{"formula": "YSc2N3", "sg": "Immm, no. 71", "xc": "DFT (r2SCAN)", "crystal density [g/cm^3]": 4.89, "energy relative to competing phases [meV atom⁻¹]": 63, "cohesion energy [eV/atom]": 6.46}